Computed values

compound  symmetry  case  theory  remark  result
Au2AgZn4  R-3m, no. 166  (0001)-oriented surface, film 13.8 angstroms in thickness  GAM  -  electronic density of states near the Fermi level (within about 0.2 eV) 0.296 states/eV per atom
Hf3NbCN2  I4mm, no. 107  (100)-oriented surface, film 11.2 angstroms in thickness  DFT (PBEsol)  -  electronic density of states near the Fermi level (within about 0.2 eV) 0.448 states/eV per atom
Ti2C  P-3m1, no. 164  (11-20)-oriented surface, film 9.1 angstroms in thickness  HSE06 hybrid DFT  -  electronic density of states near the Fermi level (within about 0.2 eV) 0.478 states/eV per atom
Y5Cu4Al  P4/mmm, no. 123  -  SG4  -  electronic density of states near the Fermi level (within about 0.2 eV) 0.616 states/eV per atom
Mg4La2PtCu  Amm2  (010) surface, 8.7 Å film  r²SCAN+SOC  doubtful  electronic density of states near the Fermi level (within about 0.2 eV) 0.649 states/eV per atom
SrAu2Cu  R-3m, no. 166  -  TASK  -  electronic density of states near the Fermi level (within about 0.2 eV) 0.226 states/eV per atom; mean Fermi speed 8.815 10⁵ m/s
Ir8Ni3  C2/m, no. 12  (001)-oriented surface, film 9.3 angstroms in thickness  MS0  -  electronic density of states near the Fermi level (within about 0.2 eV) 1.565 states/eV per atom
TiCuSb  I4/mmm, no. 139  -  vdW-DF2  -  electronic density of states near the Fermi level (within about 0.2 eV) 0.757 states/eV per atom
TiTaMo2  Cmcm, no. 63  (001)-oriented surface, film 9.0 angstroms in thickness  HSE12  -  electronic density of states near the Fermi level (within about 0.2 eV) 0.657 states/eV per atom
2H-Ag  -  (10-11)-oriented surface, film 4.4 angstroms in thickness  BLYP  -  electronic density of states near the Fermi level (within about 0.2 eV) 0.309 states/eV per atom
AgAl7  R-3m, no. 166  (11-20)-oriented surface, film 4.3 angstroms in thickness  DFT-LDA  -  electronic density of states near the Fermi level (within about 0.2 eV) 0.418 states/eV per atom
WFePt2  I4/mmm, no. 139  -  r2SCAN meta-GGA  -  electronic density of states near the Fermi level (within about 0.2 eV) 0.687 states/eV per atom; mean Fermi speed 3.611 10⁵ m/s; spin polarisation near the Fermi level -25.35 %; highest spin moment of any atom 2.752 μ_B
MoNiB2  P21/m  -  rVV10  -  electronic density of states near the Fermi level (within about 0.2 eV) 0.263 states/eV per atom
Ta3MoSi2  Fmm2, no. 42  -  HSE06 hybrid DFT  -  electronic density of states near the Fermi level (within about 0.2 eV) 0.567 states/eV per atom
TiZnBi  I4/mmm, no. 139  (100)-oriented surface, film 12.5 angstroms in thickness  DFT (PBEsol)  -  electronic density of states near the Fermi level (within about 0.2 eV) 0.814 states/eV per atom
NbMo2  I4/mmm, no. 139  -  optPBE-vdW  -  electronic density of states near the Fermi level (within about 0.2 eV) 0.502 states/eV per atom; mean Fermi speed 7.465 10⁵ m/s; Voigt–Reuss–Hill shear modulus 95.57 GPa; Young's modulus (Voigt–Reuss–Hill average) 251.5 GPa; elastic stiffness coefficient c11 401.9 GPa; elastic stiffness coefficient c12 142.2 GPa
HfFeNiSi2  I-4m2, no. 119  (100)-oriented surface, film 3.7 angstroms in thickness  r2SCAN meta-GGA  doubtful  electronic density of states near the Fermi level (within about 0.2 eV) 0.528 states/eV per atom
Ru2Co2CuAl5  P4/mmm, no. 123  (101)-oriented surface, film 11.6 angstroms in thickness  DFT (PBEsol)  -  electronic density of states near the Fermi level (within about 0.2 eV) 0.534 states/eV per atom; highest spin moment of any atom 1.429 μ_B
TiCo6Al5  Cmmm, no. 65  (010)-oriented surface, film 12.0 angstroms in thickness  HSE06 hybrid DFT  -  electronic density of states near the Fermi level (within about 0.2 eV) 0.244 states/eV per atom
Ta2Mo5  R-3m, no. 166  (0001)-oriented surface, film 6.4 angstroms in thickness  r2SCAN meta-GGA  doubtful  electronic density of states near the Fermi level (within about 0.2 eV) 0.831 states/eV per atom
ZrSnSSe3  Pmn21, no. 31  isolated sheet, layer number N = 1  rev-vdW-DF2  -  electronic density of states near the Fermi level (within about 0.2 eV) 0.196 states/eV per atom
RuIr3Co  -  thin (001)-oriented layer, ca. 10 Å thick, in the ordered crystal's own setting, outermost Ir sites occupied by Rh  r2SCAN meta-GGA  doubtful  electronic density of states near the Fermi level (within about 0.2 eV) 1.101 states/eV per atom; spin polarisation near the Fermi level -5.63 %; highest spin moment of any atom 1.883 μ_B
Hf4Fe  I4/m, no. 87  (100)-oriented surface, film 11.5 angstroms in thickness  HISS  -  electronic density of states near the Fermi level (within about 0.2 eV) 0.593 states/eV per atom; spin polarisation near the Fermi level 14.80 %; highest spin moment of any atom 2.459 μ_B
BaPt4In6  I-42m, no. 121  (100)-oriented surface, film 10.6 angstroms in thickness  r²SCAN+D3(BJ)-ATM  -  electronic density of states near the Fermi level (within about 0.2 eV) 0.514 states/eV per atom